DFT results

When ordered BeSnP1.5Sb0.5 (C2) is calculated with HSE06 hybrid DFT, the calculated energy band gap is 0.98 eV.
When MnPd (P4/mmm) is calculated with HSE06 hybrid DFT, the calculated energy band gap is 0.00 eV.